Computed values

Crystal	Case	Theory	Remark	Result
α-cristobalite SiO2(101) terminated by 4.9 non-geminal single silanol groups per nm²	reaction O-MoCl4* + H2S → O-MoCl3(SH)* + HCl (co-reactant's ligand exchange; following O-H* + MoCl5 → O-MoCl4* + HCl; the grafted Mo is bonded to one O of the surface), surface cell area 1.63 nm²	transition-state theory on HSE06-D3(BJ)//r2SCAN+rVV10 with a ωB97M-V cluster correction	r2SCAN+rVV10 missed its lab check on barriers; the products lie above the transition state	base-10 logarithm of the per-site rate (s⁻¹, per free site) of barrier crossing from the gas at 1 Torr and 100 °C 0.0; base-10 logarithm of the per-site rate (s⁻¹, per free site) of barrier crossing from the gas at 1 Torr and 200 °C 0.3; base-10 logarithm of the per-site rate (s⁻¹, per free site) of barrier crossing from the gas at 1 Torr and 300 °C 0.5; base-10 logarithm of the per-site rate (s⁻¹, per free site) of barrier crossing from the gas at 1 Torr and 400 °C 0.7; log10(k/s⁻¹) from the adsorbed state at 100 °C 3.4; log10(k/s⁻¹) from the adsorbed state at 200 °C 5.4
Si(100)-(2×1), with one Cl on each dimer atom	etch step (*Si)2CCl2 + HCl(g) → (*Si)CHCl2 + *SiCl (HCl breaking the C-Si back bond; once the site has reacted with 1 Cl2; C in place of the reacting Si atom), 1.18 nm² cell	transition-state theory on rev-vdW-DF2//r2SCAN+rVV10	r2SCAN+rVV10 missed its lab check on barriers; a lower path may exist; includes the strain of a crowded layer	log10 reaction rate (s⁻¹ per free site, from gas, 1 Torr, 25 °C) -28.4; log10 reaction rate (s⁻¹ per free site, from gas, 1 Torr, 250 °C) -14.9; log10 reaction rate (s⁻¹ per free site, from gas, 1 Torr, 600 °C) -7.6; log10(k/s⁻¹) for barrier crossing from the adsorbed state at 25 °C -22.7; log10(k/s⁻¹) for barrier crossing from the adsorbed state at 250 °C -8.5